First-principles data

a-HfO2 slab with 6.7 surface OH per nm², reaction FC6H4NH2* → FC6H4NH2 at a full inhibitor layer of FC6H4NH2 (bound by FC6H4NH2 + OH* → C6H5NF* + H2O; 3.3 per nm²), 1.19 nm² cell by r²SCAN+rVV10 (remark: this method missed its lab check on layers' densities and losses; one patch of a glass that a learned potential made) => reaction energy (to the adsorbed products) -0.03 eV, reaction energy (to the separated products) 1.27 eV, desorption energy of the gaseous product 1.31 eV